Formula & Symmetry & System & Theory & Result \\
\hline
HfOTiZr & Immm & - & vdW-DF2 & near-Fermi-level density of states (DOS, window half-width ≈ 0.4 eV) 0.626 states/eV per atom; excess enthalpy over a mechanical mixture of Cmmm ZrTi$_2$O and Cmmm ZrHf$_2$O -3.536 meV/atom \\
AlNbV & Imma & - & r²SCAN & near-Fermi-level density of states (DOS, window half-width ≈ 0.4 eV) 0.828 states/eV per atom; largest normal-mode wavenumber at the simulation cell's Brillouin-zone center 512.1 cm^-1 \\
Ta2CSeS & Cm & - & r²SCAN+D3(BJ) & near-Fermi-level density of states (DOS, window half-width ≈ 0.4 eV) 0.216 states/eV per atom; largest normal-mode wavenumber at the simulation cell's Brillouin-zone center 634.1 cm^-1 \\
GeSi$_9$Sn$_2$ & P3m1 & uniaxial [0001] strain of +2.4%, laterally clamped & DFT-LDA & near-Fermi-level density of states (DOS, window half-width ≈ 0.4 eV) 0.138 states/eV per atom \\